Calculated properties

According to TASK on r²SCAN geometries, diamond (Fd-3m structure) in which indium substitutes for 3.12% of the carbon atoms (5.5×10²¹ impurities per cubic centimeter) (periodic dopants in the neutral charge state, lattice vectors of the r2SCAN-relaxed undoped host, spin-orbit effects omitted) (remark: not checked against measurements; its carriers are neither clearly free nor bound; the valence band edge is ill-defined) has a calculated mean position of the second-lowest impurity band in the band gap with respect to the valence band top of 0.53 eV, a calculated E − E_V at the bottom of the second-lowest in-gap impurity band of 0.16 eV, a calculated top of the second-lowest impurity band in the band gap, measured from the valence band maximum of 1.48 eV, an occupation of the second in-gap impurity band counted up from the lowest of 94 %, a localisation on In of the next-to-lowest impurity band in the gap of 26 % and a share on In's neighbours of the second-lowest impurity band in the gap of 37 %.

According to DFT-r2SCAN, Cd substituting for Si in zircon-type ZrSiO4 (remark: this charge state isn't settled) has a net atomic charge of Cd from Bader analysis, defect charge state +3 of 1.28 e.

According to LAK on r²SCAN geometries, InAlP2 (P-4m2) with 6.25% Si substitution for P (1.4×10²¹ cm⁻³) (chemically ordered alloy, periodic neutral impurities, r2SCAN lattice of the undoped host, spin-orbit coupling neglected) (remark: the same calculation in HSE06 missed its lab check) has a hole optical effective mass along c from the rigid bands of the pristine host at equal carrier density of 0.758 m₀ and an optical (conductivity) effective mass of holes normal to the c axis (undoped host, RBA, same carrier density) of 0.720 m₀.

According to r²SCAN on r²SCAN+rVV10 geometries, a surface O atom (bonded to Si, and to W of the adsorbate; 0.3 Å below the adsorbate-free surface's top heavy atom) beside the adsorbed product of the step O-WCl4* + H2S → O-WCl3(SH)* + HCl (earlier: WCl5 binds at O-H and loses Cl as HCl) on SiO2(101) (α-cristobalite, single SiOH: 4.9 nm⁻²) (adsorbed at an areal density of 0.61/nm²) (remark: the product may have lower forms) has a ground-state QTAIM charge of O of -1.28 e and a net Bader charge of the core-ionized oxygen atom, core-hole charge included of -0.79 e.

At the harmonic transition-state theory on optB88-vdW//rev-vdW-DF2 level, Si3H8(ads) → SiH3SiHSiH3(ads) + H(ads) on Si-terminated NbSi2(10-12), CH3-precovered at 7.8 nm⁻² (A = 1.53 nm²) (remark: the same calculation in rev-vdW-DF2 missed its lab check on clean surfaces' barriers; the surface itself rearranges; the layer rearranges into a higher form than its reference, and a lower one may exist; an adsorbed state may be short-lived; the barrier may be too high, as the path starts above the reactants' lowest state; may include a further rebuilding of the surface) shows a common logarithm of the rate constant of the back reaction in s⁻¹ per site, at 300 °C and unit coverages of 5.9.

According to PBEsol on HSE06 geometries, a defect pair of N substituting for O and La substituting for Zr in ZrHfO4 (#7) (polar orthorhombic phase, Hf and Zr in alternate (001) planes, charge +1, spin 1/2, on the O site with 2 Hf and 2 Zr at a mean 2.19 Å, about C1 symmetry, nucleus: Hf with 7 O at 1.99 to 2.45 Å and 1 N at 2.14 Å, 2.14 Å from the atom with the most spin) has a spin density integrated over the atom's Voronoi cell of -0.002 electrons.

According to rev-vdW-DF2, Mo(PhMe)2 adsorbed on Mo(110) precovered with 9.1 CO per nm² (1.75 nm² cell) has a total net Bader charge summed over the adsorbate atoms of 0.08 e, a work-function difference between the surface with and without the adsorbate of -1.55 eV and a top harmonic vibrational frequency of the adsorbed species of 3130 cm⁻¹.

At the RPBE//rev-vdW-DF2 level, the reaction Ru(C2H5)Cp(CO)2* → RuCp(CO)2* + C2H5* on Ru(0001) precovered with 7.5 CO per nm² (1.59 nm² cell) (remark: the reactant is unbound in this method, so this means little) shows an activation energy from the adsorbed reactant of 0.79 eV.

At the DFT-HSE06 level, Si at an interstitial site in AlInP2 (#115) (remark: the guest may have taken a host atom's site) shows a nearest-neighbour distance d_NN of Si (neighbour: P), charge +4 of 2.26 Å.

According to r²SCAN+rVV10, an unsupported 6-cation-layer Hf0.5Zr0.5O2 (111) slab cleaved from the monoclinic P21/c phase (Hf/Zr alternating planes, non-passivated, 2 La_Hf and 1 V_O in each 49 Å² cell, dopants placed in the outermost cation layer) (remark: not checked against measurements) has a mean La ECoN of 5.9, a mean La bond distance of 2.428 Å, an average atoms-in-molecules (AIM) charge on lanthanum of 2.17 e, a shortest La–La distance of 3.88 Å, a smallest separation between lanthanum and a vacant oxygen site of 2.05 Å and an average change in bond vectors far from the dopants of 0.01 Å.

According to G0W0@ωB97X-D3(BJ)//ωB97X-D3(BJ), gaseous WO2(NMe2) (name: (dimethylamido)dioxotungsten) (remark: not checked against measurements) has a binding energy of occupied level 1, counted from the highest, with levels of like energy grouped of 8.8 eV, a binding energy of occupied level 2, counted from the highest, with levels of like energy grouped of 10.2 eV, a binding energy of occupied level 3, counted from the highest, with levels of like energy grouped of 10.8 eV, a binding energy of occupied level 4, counted from the highest, with levels of like energy grouped of 11.3 eV, a binding energy of occupied level 5, counted from the highest, with levels of like energy grouped of 12.0 eV and a binding energy of occupied level 6, counted from the highest, with levels of like energy grouped of 12.7 eV.

At the DFT-PBEsol level, interstitial H at the (110) twin boundary in monoclinic HfO2 (charge state +1, one solute atom per 1.15 nm²) (remark: not checked against measurements; no finite-size charge correction) shows a segregation energy of the most favorable segregation site, with respect to an interstitial site in bulk HfO2 (negative for binding) of -0.23 eV.